Formula  System  Method  Remark  Core-level O 1s binding energy (from the vacuum level of the adsorbate-free surface, calibrated to one measured line) [eV]  Core-level O 1s binding-energy shift (relative to the substrate's own line) [eV]
(101)-oriented α-cristobalite SiO2 with a single-silanol surface concentration of 4.9 × 10¹⁴ cm⁻²  surface O atom (bonded to Si, and to Hf of the adsorbate; 0.3 Å below the adsorbate-free surface's top heavy atom) beside the adsorbed product of the step O-H* + HfBr4 → O-HfBr3* + HBr, coverage 0.61 per nm²  HSE06 ΔSCF on r2SCAN+rVV10 geometries  its lab check passed, but had no case like this; the product may have lower forms  537.20  -0.75